First-principles data

With r2SCAN + T-matrix and Boltzmann transport, we obtain for Zn_C in 4H-SiC (P63mc, no. 186) (4H polytype, hexagonal (h) C site, charge +1, 3 unpaired electrons, no free-carrier scattering, 1e20 defects/cm³) (remark: this method missed its lab check on dopants that give free carriers; the defect's scattering is probably a little low; leaves out scattering by the defect's spin or reorientation) an average inverse relaxation time for phonon-defect scattering at 2 THz of 0.74 ns⁻¹, an average inverse relaxation time for phonon-defect scattering at 3 THz of 9.1 ns⁻¹, an average inverse relaxation time for phonon-defect scattering at 4 THz of 420 ns⁻¹, an average inverse relaxation time for phonon-defect scattering at 6 THz of 60 ns⁻¹, an average inverse relaxation time for phonon-defect scattering at 8 THz of 110 ns⁻¹ and an average inverse relaxation time for phonon-defect scattering at 12 THz of 120 ns⁻¹.